Calculated properties

At the HSE06 ΔSCF on r²SCAN+rVV10 geometries level, a C atom (in C3H9AlNO; bonded to H, O and 2 C) of the adsorbed product of the step O-AlMe(OiPr)* + NH3 → O-Al(NH2)(OiPr)* + CH4 (earlier: AlMe2(OiPr) monomer binds at O-H and loses Me as CH4) on (101)-oriented α-cristobalite SiO2 with a single-silanol surface concentration of 4.9 × 10¹⁴ cm⁻² (coverage 0.61 per nm²) (remark: not checked against measurements; the product may have lower forms) shows a C 1s BE shift from gas-phase DMAI (reference atom: C bonded to H, O and 2 C) of 0.07 eV.